We ran SevenNet-l3i5 (machine-learned potential) on Lu3O (space group P6322) and found that its lowest zone-center optical phonon frequency (negative if imaginary) is 41.69 cm-1.